Simulation summary

## MgHg4Te5 (010) surface [R3m, No. 160], t_film = 9.2 Å
r2SCAN results
ionization energy: 5.29 eV

## Ba2SrGaO [P4/mmm]
r2SCAN results
bulk modulus: 37 GPa